Simulation summary

monoclinic Al8Mo3 (space group C2/m), nearest-neighbor N_i–V_Al pair, vacancy on the 4i Al site whose nearest neighbor is Al at 2.65 Å, cell with β = 101° | LAK + defect scattering theory (remark: not checked against measurements; only the initial slope, as a whole at.% may add far less) | direction-averaged residual resistivity per atomic percent in the dilute limit 1830 μΩ cm per at.%